[dielectric-dependent PBE0] amorphous Ti0.8La0.2O1.63N0.18 on 4H-SiC (remark: a learned potential made the glass): calculated insulator gap = 3.95 eV